SrCdAsH (P4/nmm) by HSE06 -> theoretical smallest direct gap 1.76 eV